{"compound": "TaₓCr₁₋ₓSi₂ (x = 0.5)", "space_group": "P6₂22", "system": "random-alloy phase", "method": "r²SCAN", "mean magnitude of ms(Cr) inside atomic spheres [μ_B]": 0.44}
{"compound": "Ba2ZnSi2O7", "space_group": "C2/c", "system": "Al on Zn's site", "method": "r2SCAN with HSE06 band edges", "remark": "further charges may be stable", "charge-state transition level (+/−) referenced to the VBM [eV]": 5.64, "charge-state transition level (+/−) under the CBM [eV]": 0.27}
{"compound": "AsAuOS", "space_group": "P2₁", "system": "hole trapped by its own lattice distortion", "method": "r²SCAN", "remark": "no self-trapped carrier was found", "trapping energy E_trap [eV]": 0.00}
{"compound": "CuS₇SiY₃(112̄0)", "space_group": "P6₃", "system": "Y-terminated, with YS beneath", "method": "r²SCAN", "γ_surf [J/m2]": 0.91}